Simulation summary

* wurtzite GaN with Sr on 12.5% of the cation sites and Ti on 12.5% of the cation sites, stress-free, one quasi-random Ga36Sr6Ti6N48 cell: HSE06 (remark: not checked against measurements) piezoelectrically stiffened longitudinal sound velocity along the c axis 7.13 km s⁻¹
* diamond-cubic Ge in Fd-3m, interstitial As, charge -1, no free-carrier scattering, 1e20 defects/cm³: r2SCAN + T-matrix and Boltzmann transport (remark: this method missed its lab check on dopants that give free carriers; rough, as an atom is too loosely held to be harmonic) k$_L$ (T = 200 K) 38.1 W/(m K), k$_L$ (T = 400 K) 22.9 W/(m K), k$_L$ (T = 600 K) 16.8 W/(m K)
* a-InGaZnO$_4$ (cooling rate 3 K/ps), 12 non-hydroxyl O atoms (those within 4 Å of the defect) at interstitial H (charge -1; as a hydroxyl; nearest metals Zn at 2.4 Å, Ga at 2.5 Å, In at 2.6 Å, In at 2.7 Å and Zn at 3.0 Å): r²SCAN (remark: not checked against measurements; a learned potential made the glass; it may ionize in a larger cell; metals trap two of the electrons, and in HSE06 such forms are almost never as stable as charge +1; includes a lasting rearrangement of the glass; without the cell's charged background, about 0.2 eV higher per unit of positive charge) initial-state ⟨E$_B$(defect) − E$_B$(no defect)⟩ for the O 1s level of the same atoms 0.23 eV
* gas-phase dissociation AlH(OtBu)⁻ → AlH + OtBu⁻: ωB97M-V//ωB97X-D3(BJ) (remark: not checked against measurements) dissociation energy D_0 2.77 eV
* the reaction Ir(MeCp)(cod)* → Ir(MeCp)* + cod* on Ir(211), cod: 1,5-cyclooctadiene: optB88-vdW//rev-vdW-DF2 (remark: the same calculation in rev-vdW-DF2 missed its lab check; DFT didn't follow the whole path; an earlier saddle may be higher) energy barrier for the surface reaction from the adsorbed initial state 0.82 eV, apparent activation energy relative to the gas-phase reactant -3.43 eV
* one tantalum atom incorporated on the silicon sublattice in the outermost plane of the silicon-terminated (110) face of Mo$_3$Si: BEEF-vdW on rescaled rev-vdW-DF2 geometries (remark: the same calculation in rev-vdW-DF2 missed its lab check on pure metals) substitution energy of Ta for Si relative to bulk Ta and bulk Si 2.35 eV, energy change on moving the impurity to this site from an equivalent site 3.2 Å below the surface 0.64 eV
* substitutional fluorine impurity (F_O) in amorphous In-Ga-Zn-O of composition In:Ga:Zn = 1:3:2, E$_F$ = E$_C$, relative to ½F$_2$ and ½O$_2$, O site bonded in the pristine host to Ga at 1.86, 1.87 and 2.19 Å and In at 2.30 Å: r²SCAN (remark: a learned potential made the glass; not checked against measurements; one site in one model; the ion has left its site, so it's more like an interstitial near a neutral vacancy) formation energy of the defect in the -1 charge state 0.26 eV
* silicon (001)-2x1 passivated with hydrogen except at the sites involved, reaction SnH3* + H* → SnH2* + H2(g) (elimination from an adsorbed fragment; the group's H leaves with the other site's H) at the two atoms of one dimer (Ge-SnH3 and Ge-H), computational cell spanning 2.36 nm^2: transition-state theory on HSE06-D3(BJ)//r2SCAN+rVV10 with a CCSD(T) cluster correction (remark: not checked against measurements) barrier-crossing rate constant at 400 °C expressed as log10(k/s⁻¹) -0.2, barrier-crossing rate constant at 600 °C expressed as log10(k/s⁻¹) 3.0, barrier-crossing rate constant at 800 °C expressed as log10(k/s⁻¹) 5.1, barrier-crossing rate constant at 1000 °C expressed as log10(k/s⁻¹) 6.5